First-principles data

an overlayer of SiCl on Si-terminated HfSi(210) (b < c < a setting) (in-plane cell area 1.07 nm²) was studied in optB88-vdW//rev-vdW-DF2 (remark: not checked against measurements; lies above a mixture of thinner and denser layers in rev-vdW-DF2), where its integral formation energy per adsorbate at 5.6 nm⁻² coverage, vs. SiH4(g), HCl(g) and H2(g) equals -1.26 eV. Within RPBE//r2SCAN+rVV10, the etch step (*O)3ZrF + HF(g) → (*O)2ZrF2···*OH (HF adding across the Zr-O back bond; Zr in place of the reacting Si atom) on α-cristobalite SiO2(101) slab terminated by 4.9 single Si–OH groups per nm² of surface (simulation cell of 1.63 nm²) (remark: r2SCAN+rVV10 missed its lab check on barriers; a lower adsorbed state, with the proton already passed, may exist; a lower path may exist) is found to have an activation energy Ea with respect to the adsorbed reactant state of 0.32 eV. Within r2SCAN on r2SCAN+rVV10 geometries, a surface Al atom (bonded to 6 Ru and 3 Al, and to O of the adsorbate; 0.1 Å above the adsorbate-free surface's top heavy atom) beside reacted MoOCl4 (split into Cl3MoO (on Al and Ru) and Cl (on Al and Ru)) on clean RuAl(110) surface (at a coverage of 1.00/nm²) (remark: other products may be lower) is found to have a net Bader charge of the aluminum atom in the ground state of 2.02 e and a Bader atomic charge q(Al) in the core-hole final state, hole charge counted of 0.80 e. the bond scission of adsorbed CH3CH(CH3)NC(CH3)NC(CH2)CH2 that gives CH3C(CH3)NC(CH3)NC(CH2)CH2* and H* on copper (111) was studied in rev-vdW-DF2, where its d(C–H) at the transition state for the bond being cleaved equals 1.84 Å, its magnitude of the imaginary vibrational wavenumber at the saddle point, slab kept rigid equals 603 1/cm, its total net Bader charge of the adsorbed species in the TS geometry equals -0.69 e and its ZPE correction to Ea,fwd equals -0.20 eV.